Task: estimate the PBEsol on HSE06 geometries result for a hydrogen interstitial adjacent to a substitutional hafnium impurity at the aluminum site in theta-Al2O3 (space group C2/m) (charge -1, spin 1/2, on the Al site with 6 O at a mean 1.93 Å, about Cs symmetry, nucleus: Al with 4 O at 1.77 to 1.86 Å, 2.88 Å from the atom with the most spin) (remark: the isotropic part lacks core polarization).
Answer: ²⁷Al isotropic hyperfine coupling constant 217 MHz and b(²⁷Al) = (A∥ − A_iso)/2 15.5 MHz

Q: What does hybrid DFT (HSE06) give for a substitutional silicon impurity at the aluminum site adjacent to a substitutional oxygen impurity at the nitrogen site in 2H-AlN (charge -1, spin 1/2, about Cs symmetry, nucleus: Al with 4 N at 1.88 to 1.90 Å, 3.26 Å from the atom with the most spin, mean of 2 alike) (remark: the isotropic part lacks core polarization)?
A: The ²⁷Al isotropic hyperfine coupling constant is 24.1 MHz and the b(²⁷Al) = (A∥ − A_iso)/2 is 1.69 MHz.